[optB88-vdW//rev-vdW-DF2] cyclo[CH(SiH3)CHCHCHCH] adsorbate on Si-terminated ZrSi2(021), Miller indices for c < a < b (remark: the same calculation in rev-vdW-DF2 missed its lab check): E_ads (negative if bound) = -1.34 eV, formation energy relative to SiH4(g), CH4(g) and H2(g) = 4.63 eV
[RPBE-D3//r2SCAN+rVV10] HCOOH adsorbed on the clean La2O3(0001) surface of the hexagonal phase, molecularly adsorbed at 0.83 per nm² (remark: at best metastable, as a reacted form is lower in r2SCAN+rVV10; a bond of the surface opens): adsorption energy E_ads (negative = exothermic) = -0.37 eV